According to r²SCAN, SrMo15 (R-3m, no. 166) (two dopants in close proximity) has a shortest distance between the two Sr atoms of 2.710 Å.